Task: estimate the r2SCAN ΔSCF on r2SCAN+rVV10 geometries result for an F atom (in C5HF6O2; bonded to C; one of 6 alike) of reacted hexafluoroacetylacetone (enol) (split into C5HF6O2 (on Hf) and H (on O)) on amorphous HfO$_2$ surface at a coverage of 6.7 OH per nm² (coverage = 0.84/nm2) (remark: not checked against measurements; one small patch, and a learned potential made the glass; other products may be lower).
Answer: ΔE$_B$(F 1s) vs. F bonded to C in gas-phase Hhfac, mean of 6 alike atoms -1.76 eV, initial-state part of the F 1s shift (relative to F bonded to C in gaseous Hhfac, a mean over 6 such atoms) -0.71 eV and final-state (screening) part of the F 1s shift (relative to F bonded to C in gaseous Hhfac, a mean over 6 such atoms) -1.05 eV

Task: estimate the PBEsol ΔSCF on r2SCAN+rVV10 geometries result for an F atom (in F4W; bonded to W) of the adsorbed product of the step WF5* → WF4* + F* (earlier: WF6 dissociates at its bond to F) on uncovered (111) face of aluminum (coverage = 0.91/nm2) (remark: not checked against measurements; not fully relaxed in its magnetic state; may be in another magnetic state; the product may have lower forms).
Answer: F 1s BE shift (after adding the work function of the surface without adsorbates, reference: F attached to W in WF$_6$ vapor) -4.70 eV